First-principles data

Formula	Space group	Method	Remark	Result
trigonal CsCdGaCl6	P312, trigonal	DFT (PBEsol)	doubtful	hole mass (harmonic mean over directions) 3.231 m_e
hexagonal ScZrN	P-6m2, hexagonal	MS-PBEl	-	formation energy -1.2 eV per atom